{"compound": "orthorhombic Sc₂AlN₃(100) surface", "space_group": "Cmc2₁", "system": "slab thickness = 5.3 Å", "method": "GGA-PBEsol", "E_surf [J m⁻²]": 1.6}
{"compound": "orthorhombic W₃Mo₂(010) surface", "space_group": "Fmmm", "system": "slab thickness = 4.5 Å", "method": "optB88-vdW", "remark": "doubtful: it includes the strain energy of another functional's geometry", "E_surf [J m⁻²]": 3.1}
{"compound": "monoclinic InGaAlN₃(100) surface", "space_group": "P2₁", "system": "slab thickness = 14.7 Å", "method": "revPBE+D3(BJ)", "remark": "doubtful: it includes the strain energy of another functional's geometry", "E_surf [J m⁻²]": 2.1}
{"compound": "monoclinic Al₄PAs₂Sb(010) surface", "space_group": "Cm", "system": "slab thickness = 8.1 Å", "method": "SevenNet-0 (machine-learned potential)", "E_surf [J m⁻²]": 0.5}
{"compound": "rhombohedral Sn₂SSe(11-20) surface", "space_group": "R-3m", "system": "slab thickness = 6.2 Å", "method": "PET-MAD-S 1.6 (machine-learned potential)", "E_surf [J m⁻²]": 0.5}
{"compound": "InTe", "space_group": "Fm-3m", "system": "(001) surface, 6.3 Å film", "method": "PET-OMat-S (machine-learned potential)", "E_surf [J m⁻²]": 0.1}
{"compound": "trigonal NaLi₅P₂(11-20) surface", "space_group": "P3m1", "system": "slab thickness = 4.3 Å", "method": "MACE-MPA-0 (machine-learned potential)", "E_surf [J m⁻²]": 0.5}
{"compound": "tetragonal GaSb(100) surface", "space_group": "I-4m2", "system": "slab thickness = 8.3 Å", "method": "r²SCAN", "remark": "doubtful: it includes the strain energy of another functional's geometry", "E_surf [J m⁻²]": 0.4}
{"compound": "trigonal In₂AlPAs₂(11-20) surface", "space_group": "P3m1", "system": "slab thickness = 4.2 Å", "method": "revPBE", "remark": "doubtful: it includes the strain energy of another functional's geometry", "E_surf [J m⁻²]": 0.4}
{"compound": "orthorhombic FeCo₂Pt(110) surface", "space_group": "Pmmm", "system": "slab thickness = 4.2 Å", "method": "GGA-PBE", "remark": "doubtful: it includes the strain energy of another functional's geometry", "E_surf [J m⁻²]": 2.0}
{"compound": "monoclinic AgP₂(001) surface", "space_group": "P2₁/c", "system": "slab thickness = 14.5 Å", "method": "PET-OMat-S (machine-learned potential)", "E_surf [J m⁻²]": 0.8}
{"compound": "C40 NbSi₂(0001) surface", "space_group": "P6₄22", "system": "slab thickness = 13.2 Å", "method": "RPBE", "remark": "doubtful: it includes the strain energy of another functional's geometry", "E_surf [J m⁻²]": 2.1}